Calculated properties

At the PBEsol on rescaled r2SCAN geometries level, an isolated [100] wire in vacuum, 1.01 nm in diameter, of AlTi (space group #123) (indices of the four-atom cell, 20 atoms per repeat, Al10Ti10) (remark: not checked against measurements) shows an excess energy with respect to bulk at 0 K of 0.916 eV per atom and an excess energy per unit nominal surface area at 0 K of 2.34 J/m2. According to DFT (r2SCAN), a free-standing 1.6 nm diameter [2-1-10] nanowire of Al3Ir (space group P63/mmc) (56 atoms per repeat, as Al42Ir14) (remark: not checked against measurements; partly reconstructed from the ideal cut) has an excess energy with respect to bulk at 0 K of 0.382 eV per atom and an excess energy per unit nominal surface area at 0 K of 1.60 J/m2. According to RPBE on rescaled r2SCAN geometries, an isolated [100] wire in vacuum, 0.81 nm in diameter, of OsSi (space group #221) (12 atoms per unit cell, composition Os6Si6) (remark: not checked against measurements) has an excess energy with respect to bulk at 0 K of 0.853 eV per atom and an excess energy per unit nominal surface area at 0 K of 2.14 J/m2. According to DFT (r2SCAN), an isolated [110] wire in vacuum, 0.48 nm in diameter, of Mo2N (space group #141) (9 atoms per unit cell, composition Mo6N3) (remark: not checked against measurements; partly reconstructed from the ideal cut; magnetic here, unlike the bulk, perhaps spuriously) has an excess energy with respect to bulk at 0 K of 1.539 eV per atom and an excess energy per unit nominal surface area at 0 K of 2.46 J/m2. According to DFT (r2SCAN), a self-supporting film (orientation (11-20), thickness 0.4 nm) of Al3Ni2 (space group #164) (thickness of 2 atomic planes) (remark: not checked against measurements) has an excess energy with respect to bulk at 0 K of 0.790 eV per atom and an excess energy per unit nominal surface area at 0 K of 1.88 J/m2. According to DFT (r2SCAN), a self-supporting film (orientation (111), thickness 1.69 nm) of HfN (space group #225) (13 atomic planes, top and bottom surfaces terminated by hafnium) (remark: not checked against measurements; magnetic here, unlike the bulk, perhaps spuriously) has an energy per atom relative to the bulk crystal at 0 K (excess atoms referenced to Hf metal) of 0.170 eV per atom and a nominal-area surface energy γ (0 K, excess atoms at the chemical potential of bulk Hf metal) of 2.02 J/m2. At the RPBE on rescaled r2SCAN geometries level, an isolated [110] wire in vacuum, 1.21 nm in diameter, of Al3Ru2 (space group #139) (37 atoms per unit cell, composition Al22Ru15) (remark: not checked against measurements) shows an energy per atom relative to the bulk crystal at 0 K (excess atoms referenced to Ru metal) of 0.576 eV per atom and a nominal-area surface energy γ (0 K, excess atoms at the chemical potential of bulk Ru metal) of 2.01 J/m2. According to RPBE on rescaled r2SCAN geometries, a free-standing 1.74 nm thick (110) film of TaC (space group Fm-3m) (11 atomic layers) (remark: not checked against measurements) has an excess energy with respect to bulk at 0 K of 0.242 eV per atom and an excess energy per unit nominal surface area at 0 K of 2.98 J/m2. According to RPBE on rescaled r2SCAN geometries, a free-standing 0.75 nm diameter [100] nanowire of Os2Al3 (space group I4/mmm) (10 atoms per repeat, as Al6Os4) (remark: not checked against measurements) has an excess energy with respect to bulk at 0 K of 1.021 eV per atom and an excess energy per unit nominal surface area at 0 K of 2.19 J/m2. According to DFT (r2SCAN), a free-standing 1.59 nm diameter [0001] nanowire of WC (space group P-6m2) (54 atoms per repeat, as W27C27) (remark: not checked against measurements; magnetic here, unlike the bulk, perhaps spuriously) has an excess energy with respect to bulk at 0 K of 0.617 eV per atom and an excess energy per unit nominal surface area at 0 K of 3.76 J/m2. According to RPBE on rescaled r2SCAN geometries, an isolated [111] wire in vacuum, 0.42 nm in diameter, of TaN (space group #225) (10 atoms per unit cell, composition Ta5N5) (remark: not checked against measurements) has an excess energy with respect to bulk at 0 K of 1.319 eV per atom and an excess energy per unit nominal surface area at 0 K of 2.06 J/m2. At the DFT (r2SCAN) level, an isolated [110] wire in vacuum, 0.47 nm in diameter, of Al2Au (space group #225) (4 atoms per unit cell, composition Al3Au) (remark: not checked against measurements; partly reconstructed from the ideal cut) shows an energy per atom relative to the bulk crystal at 0 K (excess atoms referenced to Al metal) of 1.296 eV per atom and a nominal-area surface energy γ (0 K, excess atoms at the chemical potential of bulk Al metal) of 1.34 J/m2. At the PBEsol on rescaled r2SCAN geometries level, a self-supporting film (orientation (110), thickness 4.03 nm) of AlOs (space group #221) (thickness of 19 atomic planes) (remark: not checked against measurements) shows an excess energy with respect to bulk at 0 K of 0.113 eV per atom and an excess energy per unit nominal surface area at 0 K of 2.70 J/m2. According to r2SCAN on rescaled PBEsol geometries, an isolated [111] wire in vacuum, 0.56 nm in diameter, of Ni (space group #225) (14-atom repeat unit) (remark: not checked against measurements) has an excess energy with respect to bulk at 0 K of 1.288 eV per atom and an excess energy per unit nominal surface area at 0 K of 2.74 J/m2.